Computed values

Q: What does r2SCAN give for orthorhombic CaLaPtAg [Amm2, No. 38]?
A: The width of hyperbolic range is 0.00 eV and the mean interband ε2 from 800 to 2500 nm is 31.

Q: What does r2SCAN shifted to the HSE06 gap give for MgZrF6 [Fm-3m]?
A: The refractive index at long wavelengths is 1.40, the electronic permittivity is 1.95, the refractive index at 589 nm is 1.41, the Abbe number is 82, the onset of direct absorption at 1 per μm is 9.18 eV and the theoretical onset above band gap is 0.03 eV.

Q: What does r2SCAN+rVV10 give for cubic Cs₂NaZrBr₆ [Fm3̄m, No. 225]?
A: The nearest neighbours (Zr–Br) is 2.69 Å, the nearest neighbours (Na–Br) is 2.84 Å and the nearest neighbours (Cs–Br) is 3.91 Å.

Q: What does r2SCAN+rVV10 give for rhombohedral AuBi₂As [R3m, No. 160]?
A: The resistivity times mean free path along worst axis is 15.9 ×10⁻¹⁶ Ω m².

Task: estimate the r2SCAN+rVV10 result for MgIn2Te4 [I-4].
Answer: elastic constant (C11) 37.5 GPa, elastic constant (C12) 20.5 GPa, elastic constant (C13) 22.8 GPa, elastic constant (C33) 41.3 GPa, elastic constant (C44) 20.9 GPa and elastic constant (C66) 20.0 GPa

Q: What does r2SCAN give for orthorhombic NaBaFe₄As₄ [Cmmm, No. 65]?
A: The mean Bader charge (Na) is 0.86 e, the mean Bader charge (Ba) is 1.35 e, the mean Bader charge (Fe) is 0.53 e and the mean Bader charge (As) is -1.08 e.

Task: estimate the r2SCAN result for hcp Y [P63/mmc].
Answer: plasma frequency 3.07 eV, rms Fermi velocity 3.75 ×10⁵ m/s, resistivity times mean free path 20.5 ×10⁻¹⁶ Ω m², lowest plasma frequency 2.74 eV, highest plasma frequency 3.63 eV and resistivity times mean free path along best axis 15.2 ×10⁻¹⁶ Ω m²

Task: estimate the r2SCAN+U result for LuCr4Am3O12 [Pm].
Answer: hole mass (along b) 6.0 m_e and hole mass (along a) 6.0 m_e

Q: What does r2SCAN give for monoclinic CuMg₂V₂O₈ [P2₁/c, No. 14]?
A: The shear modulus is 61.3 GPa, the Young's modulus is 156 GPa, the Poisson ratio is 0.27, the density is 3.95 g/cm³, the hydrostatic bulk modulus is 108 GPa and the universal anisotropy index is 0.25.

Task: estimate the r2SCAN result for monoclinic MgTi₂S₄ [C2, No. 5].
Answer: nearest neighbours (Ti–S) 2.42 Å and nearest neighbours (Mg–S) 2.50 Å

Q: What does r2SCAN give for tetragonal ScPd₅Ge [P4/mmm, No. 123]?
A: The mean interband ε2 from 800 to 2500 nm is 18.

Q: What does r2SCAN+U give for orthorhombic Li₂MnP₄O₁₂ [Pnma, No. 62]?
A: The distance to the next valence band of its spin is 0.00 eV.

Q: What does r2SCAN+rVV10 give for orthorhombic cesium tetrabromogallate (CsGaBr₄) [Pnma, No. 62]?
A: The hole mass (along b) is 1.4 m_e, the hole mass (along c) is 26 m_e and the hole mass (along a) is 43 m_e.

Task: estimate the r2SCAN+rVV10 result for cubic Cs₂NaSmBr₆ [Fm3̄m, No. 225].
Answer: formation energy -2.09 eV/atom

Task: estimate the r2SCAN+rVV10 result for trigonal LiAgCeCl₆ [P3̄1c, No. 163].
Answer: electrons per atom (filled shells, Ag 4d) 9.9, band centre from the valence band top (filled shells, Ag 4d) -1.59 eV, electrons per atom (filled shells, Ce 5d) 2.0, electrons per atom (filled shells, Ce 4f) 1.0, band centre from the valence band top (filled shells, Ce 4f) -1.42 eV and electrons per atom (filled shells, Cl 3p) 5.4

Task: estimate the r2SCAN+rVV10 result for monoclinic KMgAsTe₃ [P2₁/m, No. 11].
Answer: volume 33.1 Å³/atom

Q: What does r2SCAN give for ZrPd4As2 [P42/mnm]?
A: The absorption of a small sphere in water (400 to 700 nm) is 18 μm²/μm³ and the absorption of a small sphere in water (700 to 1350 nm) is 5.6 μm²/μm³.

Task: estimate the r2SCAN result for tetragonal La₄In₂C [I4₁/amd, No. 141].
Answer: electrons per atom (filled shells, La 5d) 2.1, electrons per atom (filled shells, La 4f) 0.2, band centre from the Fermi level (filled shells, La 4f) -1.37 eV, electrons per atom (filled shells, In 5s) 1.2, band centre from the Fermi level (filled shells, In 5s) -5.31 eV and electrons per atom (filled shells, In 5p) 2.1

Q: What does r2SCAN+rVV10 give for tetragonal Fr₄CrPo₄ [I4̄2m, No. 121]?
A: The electrons per atom (filled shells, Cr 3d) is 4.8, the band centre from the valence band top (filled shells, Cr 3d) is -1.78 eV, the electrons per atom (filled shells, Po 6p) is 4.9 and the band centre from the valence band top (filled shells, Po 6p) is -1.01 eV.

Task: estimate the r2SCAN+U result for MgMo2O4 [Cm].
Answer: elastic constant (C11) 166 GPa, elastic constant (C12) 116 GPa, elastic constant (C13) 93.9 GPa, elastic constant (C22) 315 GPa, elastic constant (C23) 138 GPa and elastic constant (C33) 230 GPa

Q: What does r2SCAN give for orthorhombic Sc₂Rh₃Pt₃ [Pmmm, No. 47]?
A: The permittivity at 633 nm (ε1) is -7.3 and the permittivity at 633 nm (ε2) is 19.

Q: What does r2SCAN give for CuAu8In2 [Immm]?
A: The formation energy is -0.10 eV/atom.

Q: What does r2SCAN give for rhombohedral Sc₂FeZn₃ [R3̄m, No. 166]?
A: The permittivity at 633 nm (ε1) is -5.3 and the permittivity at 633 nm (ε2) is 16.

Q: What does r2SCAN give for monoclinic Cr₅Te₆Se₂ [C2/m, No. 12]?
A: The nearest neighbours (Cr–Se) is 2.57 Å and the nearest neighbours (Cr–Te) is 2.66 Å.

Task: estimate the r2SCAN result for La3Mg4Rh4 [Immm].
Answer: permittivity at 633 nm (ε1) -4.2 and permittivity at 633 nm (ε2) 26

Q: What does r2SCAN give for orthorhombic Sr₄AgGa₃ [Pmm2, No. 25]?
A: The formation energy is -0.40 eV/atom.

Task: estimate the r2SCAN result for Zr4InSnN2 [P-6m2].
Answer: colour CIELAB (L*) 78, colour CIELAB (a*) 0.00, colour CIELAB (b*) -1 and colour CIELAB (C*) 1

Task: estimate the r2SCAN+rVV10 result for rhombohedral Rb₂ICl [R3̄m, No. 166].
Answer: hole mass (in the ab plane) 2.4 m_e and hole mass (along c) 47 m_e

Q: What does r2SCAN give for tetragonal Zr₃Pd₂In [P4/mmm, No. 123]?
A: The wavelength (dip in reflectance) is 440 nm and the reflectance (dip in reflectance) is 37 %.

Task: estimate the HSE06 result for monoclinic Sc₂Rh₃O₈ [C2/m, No. 12].
Answer: theoretical band gap 0.25 eV

Q: What does r2SCAN give for trigonal Ba₃Cu₄P₄ [P3̄m1, No. 164]?
A: The wavelength (dip in reflectance) is 530 nm and the reflectance (dip in reflectance) is 27 %.

Q: What does r2SCAN give for UZrN2 [R-3m]?
A: The nearest neighbours (Zr–N) is 2.29 Å and the nearest neighbours (U–N) is 2.46 Å.